Simulation summary

Formula  Case  Functional  Result
wurtzite Al0.67Sc0.33N with Zn on 2.08% of the cation sites and O on 2.08% of the anion sites  fully relaxed, single Al31Sc16ZnN47O SQS  r2SCAN+rVV10  Bader charge of Al (average) 2.50 e
Ga/Gd co-substituted AlN in the layered hexagonal phase, kept flat, with cation-site fractions of 12.5% and 12.5%, respectively  fully relaxed, single Al36Ga6Gd6N48 SQS  r2SCAN+rVV10  Bader charge of Al (average) 2.51 e; Bader charge of Gd (average) 1.86 e; Bader charge of Ga (average) 1.67 e; Bader charge of N (average) -2.32 e
AlN, layered hexagonal, buckling suppressed by constraint, Hf dopant on 6.25% and compensating V_cation on 2.08% of cation sites  εxx = εyy = -3% referred to the wurtzite phase's (0001) plane, one SQS realization, Al44Hf3N48  r2SCAN+rVV10  Bader charge of Al (average) 2.52 e; Bader charge of Hf (average) 2.33 e; Bader charge of N (average) -2.46 e
rocksalt AlN co-doped with 2.08% Ca on the cation sublattice and 2.08% O on the anion sublattice  fully relaxed, single Al47CaN47O SQS  r2SCAN+rVV10  Bader charge of Al (average) 2.54 e; Bader charge of Ca (average) 1.37 e; Bader charge of N (average) -2.54 e; Bader charge of O (average) -1.75 e
Mg/Zr co-substituted AlN in the layered hexagonal phase, kept flat, with cation-site fractions of 16.7% and 16.7%, respectively  εxx = εyy = +1% referred to the wurtzite phase's (0001) plane, one SQS realization, Al32Mg8Zr8N48  r2SCAN+rVV10  Bader charge of Al (average) 2.52 e; Bader charge of Mg (average) 1.70 e; Bader charge of Zr (average) 2.28 e; Bader charge of N (average) -2.34 e
B+Gd co-substituted AlN in the zinc blende structure (cation site fractions: B 16.7%, Gd 16.7%)  fully relaxed, single Al32B8Gd8N48 SQS  r2SCAN+rVV10  Bader charge of Al (average) 2.48 e; Bader charge of Gd (average) 1.88 e; Bader charge of B (average) 2.21 e; Bader charge of N (average) -2.34 e